Computed values

We ran vdW-DF-cx on cubic PtPdTa6 (Pm-3) and found that its ΔH_f is -0.29 eV/atom.

We ran MACE-MPA-0 (machine-learned potential) on CuPSe (Pnma) and found that its ΔH_f is -0.13 eV/atom.

We ran SevenNet-0 (machine-learned potential) on Ni3B (I-4) and found that its ΔH_f is -0.24 eV/atom. Measurements on Ni3B (orthorhombic, Pnma) find a formation enthalpy of -88.9 kJ/mol (298 K).

We ran DFT-PBEsol on tetragonal ZnNi12Sb3 (P4/mmm) and found that its ΔH_f is -0.18 eV/atom.

We ran DFT-r2SCAN on In4AlAs5 (I-4) and found that its ΔH_f is -0.44 eV/atom.

When PbCdSn2Te2Se2 (Pmmm) is calculated with DFT (LDA) (remark: doubtful: it includes the strain energy of another functional's geometry), the ΔH_f is -0.32 eV/atom.

We ran DFT-PBEsol on triclinic Ag3Cu3O2 (P1) and found that its ΔH_f is -0.11 eV/atom.

We ran rVV10 on a sheet of SnTiNb2S8 (Cm) (1 layer) and found that its ΔH_f is -0.93 eV/atom.